Within DFT (r2SCAN), CuPN₂ (I-42d, No. 122) (no spin) is found to have an average volume per atom of 9.6 Å^3/atom.
Sc₃InS₆ (C2/c, No. 15) was studied in DFT (r2SCAN), where its calculated density equals 3.37 g/cm3, its decomposition energy (negative if stable) equals 29 meV/atom and its cohesion energy equals 5.03 eV per atom.
The (111) surface of YPdAg (Pmma, No. 51) was studied in DFT (r2SCAN), where its vacuum work function equals 3.73 eV.
GaSe₂ (Fdd2, No. 43) was studied in DFT (r2SCAN), where its calculated bandgap energy equals 0.00 eV.
Within DFT (PBEsol), SrNi₂Ge (P6₃/mmc, No. 194) is found to have an average volume per atom of 18.6 Å^3/atom.
The (010) surface of LaGe (lanthanum monogermanide) (Cmcm, No. 63) was studied in r2SCAN+rVV10, where its specific surface energy equals 1.09 J/m^2.
Within DFT (r2SCAN), the (10-10) surface of Ni₇Sn (P-6m2, No. 187) is found to have a specific surface energy of 1.59 J/m^2.
Within r2SCAN+rVV10, In₃SbS₂ (Pmn2₁, No. 31) is found to have a net spin moment of 0.00 μB per atom.
The (111) surface of FeB (iron monoboride) (Cmcm, No. 63) was studied in RPBE, where its RPBE adsorption energy of O equals -0.249 eV.
Within r2SCAN+rVV10, AgCdInSe3 (I-42d) is found to have a calculated bandgap energy of 0.49 eV.
Within DFT (r2SCAN), Tm₅Ir₄Ge₁₀ (P4/mbm, No. 127) is found to have a calculated density of 10.97 g/cm3, a decomposition energy (negative if stable) of -4 meV/atom and a total DOS at the Fermi energy of 0.33 per eV per atom.
Y₃Ni₄As₄ (Immm, No. 71) was studied in DFT (r2SCAN), where its calculated density equals 7.08 g/cm3, its decomposition energy (negative if stable) equals 52 meV/atom, its cohesion energy equals 4.89 eV per atom and its total DOS at the Fermi energy equals 0.42 per eV per atom.
Within hybrid DFT (HSE06), Ag₂CdSiTe₂Se₂ (C2, No. 5) is found to have a calculated min. direct gap of 1.32 eV.
Within DFT (r2SCAN), the (10-10) surface of MnIr₃ (P6₃/mmc, No. 194) is found to have a specific surface energy of 2.43 J/m^2.
The (001) surface of matlockite-type barium fluoroiodide was studied in DFT (r2SCAN), where its IP equals 6.99 eV.
A fluorine interstitial (Fᵢ) in TaPd₅Au₂ (I4/mmm, No. 139) was studied in DFT (r2SCAN), where its binding energy (BE) of one additional F atom equals 0.48 eV, its volume change on inserting one F atom equals 17.0 Å^3 and its F-induced change in net cell magnetic moment (one atom added) equals 0.00 μ_B.
Within DFT (r2SCAN), the (01-15) surface of epsilon-Hf₃N₂ (remark: on (01−15), with the saddle 2.87 eV below the gas) is found to have a N₂ dissociation barrier starting from the gas-phase molecule at the r2SCAN level of 0.00 eV.
Ca₃Au (Pnma, No. 62) was studied in DFT (r2SCAN), where its formation energy per atom equals -0.50 eV per atom.
Within DD-r2SCANH, TmCuS₂ (Pnma, No. 62) (remark: 4f levels left out) is found to have an offset of the lowest direct gap above the band gap computed with DD-r²SCANH of 0.08 eV.
The (110) surface of Fe₈Co (I4/mmm, No. 139) was studied in RPBE, where its RPBE adsorption energy of O equals -0.688 eV.
Within DFT (r2SCAN), AlSi₃₁O₆₄ (C2, No. 5) is found to have an average volume per atom of 14.5 Å^3/atom.
The (10-10) surface of rhombohedral perovskite potassium niobate was studied in r2SCAN+rVV10, where its specific surface energy equals 1.12 J/m^2.
Y₂HfO₅ (Cmcm, No. 63) was studied in hybrid DFT (HSE06), where its net spin moment equals 0.00 μB per atom.
Ag₈Hg₁₆PdIn₇Se₃₂ (P1, No. 1) was studied in r2SCAN+rVV10, where its calculated density equals 6.97 g/cm3, its decomposition energy (negative if stable) equals 54 meV/atom, its cohesion energy equals 2.60 eV per atom and its total DOS at the Fermi energy equals 0.08 per eV per atom.